First-principles data

At the DFT (PBEsol) level, neutral antisite gallium on the copper sublattice in 2H-CuGaO$_{2}$ in P6$_{3}$/mmc, no. 194 (32-atom cell, from the pure elements) shows a defect formation enthalpy ΔH$_{f}$ of 0.16 eV.
At the DFT (PBE) level, orthorhombic Al1 As1 Ga2 N1 P1 in C222$_{1}$, no. 20 shows a ρ$_{calc}$ of 4.483 g cm⁻³, an average nearest-neighbour interatomic distance of 2.137 Å, a lattice constant a of 5.289 Å, a b-axis length of 15.34 Å, a c lattice constant of 5.229 Å and a mean interatomic distance between arsenic and its 4 nearest neighbouring atoms of 2.461 Å.
According to DFT (PBE), the (001) surface of Co in Fm-3m (15.8 Å film) has a net spin moment of 1.71 μB/atom.
According to DFT (PBEsol), the (100) surface of orthorhombic C1 Hf2 Mo2 N1 in Cmmm, no. 65 (10.4 Å film) has an average nearest-neighbour interatomic distance of 2.113 Å, a z$_{max}$ − z$_{min}$ of the slab's atomic positions of 9.493 Å and a shortest interatomic contact of 1.993 Å.
At the DFT (PBE) level, a (001) film of Fe (about 7 Å thick, with Ti for the outermost Fe) shows a near-Fermi-level density of states (DOS, window half-width ≈ 0.2 eV) of 1.156 states/eV per atom, a spin polarisation near the Fermi level of 14.39 % and a maximum local spin moment of 2.748 Bohr magnetons.
According to DFT (PBE), the (11-20) surface of InAlAsSb in R3m (5.9 Å film) has a surface energy of 0.39 J/m2.
At the PET-OMat-S (machine-learned potential) level, the (010) surface of orthorhombic B2 Fe1 Ni1 in Amm2, no. 38 (5.7 Å film) shows a surface energy of 2.83 J/m2.
According to DFT-LDA, rhombohedral Cd2 S3 Se2 Zn3 in R3m, no. 160 has an effective mass of electrons of 0.10 m_0.
At the r2SCAN+D3(BJ) level, substitutional oxygen on the fluorine site (1-fold site) in tetragonal F4 Sn1 in I4/mmm, no. 139 (under +0.8% of biaxial strain in the (001) plane, 25% O) shows a total spin moment per cell of 1 Bohr magnetons.
At the DFT (PBEsol) level, the (11-20) surface of MgInAlO4 in R3m (8.2 Å film) shows an E$_{vac}$ − E$_{CBM}$ of 3.87 eV.
According to DFT (PBE), ZnGeHfSnO6 in R3 (remark: doubtful: it includes the strain energy of another functional's geometry) has a mixing enthalpy with respect to R3 ZnGeSn$_{2}$O$_{6}$ and R3 ZnGeHf$_{2}$O$_{6}$ of 5.252 meV/atom.
At the DFT (PBEsol) level, the (010) surface of monoclinic ordered NiGe$_{0.5}$Si$_{0.5}$ in P2$_{1}$/m, no. 11 (6.8 Å film) shows a near-Fermi-level density of states (DOS, window half-width ≈ 0.2 eV) of 0.447 states/eV per atom.